Computed values

With r2SCAN, we obtain for the (011) surface plane of Sr<sub>2</sub>FeN<sub>2</sub> (strontium iron nitride) in P-1 (remark: may be polar) a surface energy σ of 0.93 J m⁻².

With r²SCAN+rVV10, we obtain for the (100) surface plane of Hg<sub>3</sub>CdTe<sub>4</sub> (mercury cadmium telluride) in P-43m a surface energy σ of 0.23 J m⁻².

With r2SCAN, we obtain for the (331) surface plane of Ru<sub>16</sub>SnSi<sub>15</sub> (ruthenium tin silicide) in Fm-3m a surface energy σ of 1.80 J m⁻².

Calculations on the (11-22) surface plane of Ca<sub>3</sub>AsP<sub>2</sub> in P-62m with r2SCAN (remark: may be polar) yield a surface energy σ of 0.87 J m⁻².

With r²SCAN+rVV10, we obtain for the (001) surface plane of NiGeSb in Pbca (nonmagnetic calculation) a surface energy σ of 1.12 J m⁻².

Calculations on the (0001) surface of Hf2ZnN in P63/mmc with r2SCAN yield a surface energy σ of 1.88 J m⁻².

Calculations on the (110) surface plane of beta-NaFeO2-type lithium thiogallate with r2SCAN (remark: may be polar) yield a surface energy σ of 0.62 J m⁻².

Calculations on the (111) surface plane of Pb<sub>15</sub>Zr<sub>16</sub>RuO<sub>48</sub> (lead zirconium ruthenium oxide) in P1 with r2SCAN (remark: may be polar) yield a surface energy σ of 0.82 J m⁻².